First-principles data

Ta (space group Im-3m, cubic), interstitial nitrogen atom at a ⟨100⟩-type edge dislocation, Burgers vector ⟨100⟩, line along ⟨011⟩, glide plane (011), one defect per 9.3 Å of line by DFT (PBEsol) => distance between N and its closest neighboring atom at the core 2.10 angstrom, Löwdin atomic charge of N at the dislocation core -0.60 e, distance r from the core center, most stable site 5.1 angstrom, excess Voronoi volume of the lowest-energy site, evaluated in the undecorated dislocation core 4.0 %